Simulation summary

Calculations on Zn3Hg2Cd3S8 [No. 156] (uniaxially strained by -1.5% along [0001], zero transverse strain) with DFT-HSE06 yield a calculated smallest direct gap of 1.679 eV. Calculations on C2H6Cl5TaTe [No. 36] (under 2 GPa pressure) with RS-DDH yield a calculated smallest direct gap of 3.375 eV. With DFT-PBEsol, we obtain for Sc2Sr3O6 [No. 139] (shear strain of +2.25% between the [100] and [001] directions) a calculated smallest direct gap of 2.602 eV. Calculations on Ti2Al2O7 [No. 15] ([001] axis strained uniaxially by +0.75%) with DFT-HSE06 yield a calculated smallest direct gap of 5.449 eV. Calculations on C6H6O7 [No. 19] (under 2 GPa pressure) with TASK yield a calculated smallest direct gap of 5.345 eV. With DFT-HSE06, we obtain for Al2SrCa2As4 [No. 12] (remark: doubtful) a calculated smallest direct gap of 0.658 eV. With DFT-HSE06, we obtain for Cd2Nb2O7 [C2/m] (on the lattice of Mg2Nb2O7) a calculated smallest direct gap of 4.732 eV. With r2SCAN0, we obtain for delafossite CuAlO2 [R-3m] (-2% uniaxial strain along [0001]) a calculated smallest direct gap of 4.994 eV. With DFT-HSE06, we obtain for TaSrF7 [No. 11] a calculated smallest direct gap of 7.912 eV. With PBEsol0, we obtain for In2AlGa5P6As2 [Pm] a calculated smallest direct gap of 2.290 eV. With DFT-PBEsol, we obtain for CaCd3O4 [No. 65] (+1% isotropic strain within the (001) plane) a calculated smallest direct gap of 0.166 eV. With DFT-HSE06, we obtain for In2MgSiO6 [No. 148] a calculated smallest direct gap of 3.829 eV and a hole mass (harmonic mean over directions) of 1.947 m_e. Calculations on Zn2CdMgO4 [No. 6] (+1% isotropic strain within the (010) plane) with DFT-PBEsol yield a calculated smallest direct gap of 0.706 eV. Calculations on SiH8 [I-4m2] (at 1 GPa) with GLLB-SC yield a calculated smallest direct gap of 11.66 eV. With DFT-r2SCAN, we obtain for Au4Si2TeSe5 [No. 8] a calculated smallest direct gap of 0.190 eV. Calculations on AlHg2CuSe4 [No. 8] ([001] axis strained uniaxially by -1%) with DFT-HSE06 yield a calculated smallest direct gap of 0.649 eV. Calculations on CdI2-type SiS2 [P-3m1] (+4.5% shear strain between [0001] and [11-20]) with HSE06+D3 yield a calculated smallest direct gap of 2.867 eV, a hole mass (harmonic mean over directions) of 0.482 m_e, an energy relative to the unstrained cell of 0.687 meV/atom and a shear stress of 0.277 GPa. Calculations on Ta2Y3N5O2 [No. 139] (at the lattice parameters of La3Ta2N5O2) with DFT-HSE06 yield a calculated smallest direct gap of 1.545 eV. Calculations on cyclododecasulfur (S) (+0.8% isotropic strain within the (010) plane) with evGW0@r2SCAN yield a calculated smallest direct gap of 4.038 eV. Calculations on PbHg2S2Se [Cmc21] with DFT-PBEsol yield a calculated smallest direct gap of 1.382 eV. With DFT-HSE06, we obtain for Sn3MgO4 [No. 99] a calculated smallest direct gap of 1.705 eV. With BLYP, we obtain for Ti2PbBaO6 [No. 38] ([010] axis strained uniaxially by +0.8%) a calculated smallest direct gap of 3.007 eV. Calculations on Cu2O [Pn-3m] (+2.25% shear strain between [110] and [001]) with BEEF-vdW yield a calculated smallest direct gap of 0.472 eV. Measurements on unstrained Cu2O (Pn-3m) find a band gap of 2.17 eV (300 K, direct). With vdW-DF-cx, we obtain for BiInCl6 [R-3] a calculated smallest direct gap of 2.772 eV.